VIrGe(100) (F-43m, No. 216), a half-occupied layer of Ir termination above VGe / r2SCAN / surface formation energy 2.72 J/m2
ScRh3Si7(10-11) (R-3c, No. 167), Si termination above RhSi and Si and, on the other side, Si termination above RhSi and Sc / r2SCAN / averaged surface energy E_surf 1.61 J/m2 / mean direction-averaged surface stress (tensile positive) 1.1 N/m
Sc5SiS4 (I4/m, No. 87) / r2SCAN / volume per atom 18.3 Å3/atom
Cu2InAlSe4(110) (I-4, No. 82), Se termination above CuAl, from the bulk band edges / HSE06 / E_vac − E_CBM 4.42 eV
In12Ga4Ir2O15 (Pnn2, No. 34), O vacancy defect, site 4c at 0.2 0.56 0.23 / r²SCAN with HSE06 band edges (remark: By its imaginary polar vibration the perfect crystal would distort at 0 K, and these numbers are for the undistorted form) / zero-phonon line energy E_ZPL for capture of a hole by the defect with charge 0 1.35 eV / structural relaxation energy after a defect of charge 0 captures a hole 0.87 eV / ⟨ħω⟩ (h⁺ capture, initial q = 0) 32 meV / lower bound on the Huang–Rhys factor S for hole capture in charge state 0 26.7 / classical energy barrier for hole capture by multiphonon emission at charge 0 0.07 eV
SmFe3(BO3)4 (R32), (01-12) surface, ending in half a plane of O over FeB, half a plane of O and O / r²SCAN+U (remark: 4f levels left out) / calculated energy gap at the surface 1.82 eV
Ca2CuFeO3S(001) (P4/nmm, No. 129), a half-occupied layer of Cu termination above S / r2SCAN / μ_loc (topmost Fe atoms) 3.59 Bohr magnetons
LaP7(010) (P2_1/c, No. 14), P termination above P, P and La, from the bulk band edges / r2SCAN / E_vac − E_CBM 3.93 eV